First-principles data

orthorhombic Sc-Ag-Zn compound Sc2AgZn [Pmma, no. 51] / r²SCAN / bulk modulus K: 85 GPa
tetragonal B2AsP [P-4m2, no. 115] / r²SCAN / bulk modulus K: 155 GPa
monoclinic iridium diphosphide (IrP2) [P21/c, no. 14] / r²SCAN / bulk modulus K: 208 GPa
C20H44Li2N4 [P-1] / r²SCAN+rVV10 / bulk modulus K: 11 GPa